Computed values

Q: What does derived from a calculation of masses (PBEsol's bands fitted to HSE06's, with spin-orbit coupling) give for LiBeSb [F-43m]?
A: The limited density-of-states mass of the electrons in HSE06 is 1.74 mₑ.

Task: estimate the derived from a calculation of masses (PBEsol's bands fitted to HSE06's, without spin-orbit coupling) result for Ca3PCl3 perovskite.
Answer: limited density-of-states mass of the electrons in HSE06 1.26 mₑ

Task: estimate the derived from a calculation of masses (PBEsol's bands fitted to HSE06's, with spin-orbit coupling) result for WSeS [P-3m1].
Answer: limited density-of-states mass of the electrons in HSE06 1.98 mₑ